1. amorphous InGaZnO4 of low density (4.75 g/cm³), O atom (bonded to 1 In, 1 Ga and 1 Zn at 1.83 to 2.09 Å), defect-free, quenched sample 2: r²SCAN with semicore states (remark: such values missed their lab check; a learned potential made the glass) ¹⁷O C_Q 4.91 MHz
2. the aqueous cleavage of the Si-O bond of SiF3-OH by OH⁻, 3 further explicit waters, etchant at 1 mol/L, associative path: DLPNO-CCSD(T)/CBS//B3LYP-D4 plus ωB97M-V/SMD solvation (remark: this method missed its lab check) activation free energy at 25 °C (largest rise from the reactants or any earlier minimum) 80.3 kJ mol⁻¹, log₁₀(k_TST/s⁻¹) per bond (25 °C, [etchant] = 1 M) -1.3
3. amorphous In-Ga-Zn oxide (In:Ga:Zn = 1:3:6), Zn atom (bonded to 5 O; 3.73 Å from the defect) at an O vacancy holding two H (charge 0; as two H on metals; the missing O was bonded to 1 In, 1 Ga and 2 Zn; nearest metals Ga at 1.8 Å, Zn at 1.8 Å, Zn at 2.5 Å, In at 2.9 Å and Zn at 3.5 Å): r²SCAN (remark: not checked against measurements; a learned potential made the glass; includes a lasting rearrangement of the glass; with the core hole its sign may differ) initial-state zinc 1s core-electron binding energy minus its mean value in the film without defects 0.05 eV, Zn 1s binding energy shift without final-state effects, relative to the same atom in the absence of the defect 0.14 eV
4. clean m-HfO2(-111), intact adsorbed EtSH, coverage 0.76 per nm²: r²SCAN on r²SCAN+rVV10 geometries (remark: at best metastable, as a reacted form is lower) adsorption-induced vacuum level shift ΔE_vac (relative to the surface without adsorbate) -0.34 eV